Q: What does HISS give for Cl_i point defect near the interface of a-SiO2 on a-InGaZnO4 (0.1 Å into the amorphous InGaZnO4 from interface 2, bonded to 1 O at charge +1, bonded to 1 In + 1 Si at charge -1) (remark: one site in one model; shallow levels aren't counted)?
A: The stable defect charge at E_F − E_V = 0, with E_V that of a-InGaZnO4 is 1 e and the equilibrium charge state at E_F = E_C in a-InGaZnO4 is -1 e.